Simulation summary

r²SCAN gives MgHf2Nb (space group P4/mmm) a reflection dip wavelength λ_dip of 430 nm and a reflectance at the dip of 46 %. r²SCAN gives Cu7Pt4Rh (space group P-3m1) a N(EF) with SOC of 0.48 per eV per atom and a cohesive energy including spin-orbit coupling of 4.52 eV/atom. r²SCAN predicts that Pu2CuKS4 (space group Cmcm) has a hole eff. mass (c direction) of 1.5 m_e and a hole effective mass along a of 1.8 m_e. r²SCAN predicts that PbZr4(PO4)6 (space group R-3) has a volume of 15 A^3/atom.